Computed values

NdZnPO [R-3m, no. 166] | DFT-r2SCAN | strain ε of the best symmetry-retaining coincidence lattice with Si(111): 3.3 % | minimal coincident interface area (MCIA) with Si(111) at 2% tolerance: 167 Å² | ε_misfit for the best simple lattice match to Si(111) without symmetry breaking: 3.3 % | ε_misfit on Si(111) (best simple lattice match): 3.3 %
Cr3O2 [Cccm, no. 66] | DFT-r2SCAN | net magnetization: 0.00 Bohr magnetons per atom
CrVO3 [R-3, no. 148] | r2SCAN+U | ρ: 5.05 g/cm3 | energy above the convex hull of competing phases: -3 meV per atom
Ni2B [I4/mcm, no. 140], partner: Ru(0001) | DFT-r2SCAN | W_adh with Ru(0001) (DFT, r²SCAN): 3.99 J/m² | wetting ratio W_ad/2γ with Ru(0001) (r²SCAN): 0.71 | specific interfacial energy in contact with ruthenium (0001) using the r2SCAN functional: 1.33 J/m²